Simulation summary

Calculations on the gas-phase dissociation MgCl(NEtMe) → MgCl + NEtMe with ωB97M-V//ωB97X-D3(BJ) (remark: not checked against measurements) yield a bond dissociation energy at 0 K of 2.96 eV.
Calculations on the gas-phase dissociation Te(NEt2)(OH) → Te(OH) + NEt2 with B2GP-PLYP-D3(BJ)//ωB97X-D3(BJ) (remark: not checked against measurements) yield a bond dissociation energy at 0 K of 2.00 eV.